{"compound": "BaAg10Zn2", "space_group": "Fmmm", "method": "r2SCAN", "44 component of the elastic stiffness tensor in Voigt notation [GPa]": 38.8, "55 component of the elastic stiffness tensor in Voigt notation [GPa]": 11.1, "66 component of the elastic stiffness tensor in Voigt notation [GPa]": 10.4}
{"compound": "Ti2VGe6", "space_group": "C222", "method": "r2SCAN", "11 component of the elastic stiffness tensor in Voigt notation [GPa]": 267, "12 component of the elastic stiffness tensor in Voigt notation [GPa]": 49.8, "13 component of the elastic stiffness tensor in Voigt notation [GPa]": 56.4, "22 component of the elastic stiffness tensor in Voigt notation [GPa]": 267, "23 component of the elastic stiffness tensor in Voigt notation [GPa]": 54.5, "33 component of the elastic stiffness tensor in Voigt notation [GPa]": 343}